First-principles data

compound; symmetry; functional; remark; mixing energy relative to CdHg₂S₃ and CdHg₂Se₃ in the Cmc21 structure [meV atom⁻¹]
monoclinic Hg₄Cd₂Se₅S; #8; HSEsol; doubtful: it includes the strain energy of another functional's geometry; -0.398